Formula; Symmetry; Case; Theory; avg. 1NN radial relaxation around the defect (+ outward, − inward) [Å]; Maximum host-atom displacement Δr_max [Å]
thallium arsenic selenide (Tl3AsSe3); No. 160; neutral V_Tl center, 28-atom supercell; r2SCAN meta-GGA; -0.040; 0.255